geikielite (MgTiO3) (space group R-3); the study of doping limits (r²SCAN, against HSE06's band edges); p-type Fermi level limit above E$_{v}$ 2.06 eV; n-type Fermi-level pinning position below the conduction band edge 0.32 eV
trigonal Nd$_{2}$Ag$_{2}$InSn (space group P3m1); r²SCAN+rVV10; calculated density 8.12 g cm⁻³; E$_{hull}$ (compound itself excluded from the hull) 28 meV atom⁻¹; DOS at the Fermi level 0.71 per eV per atom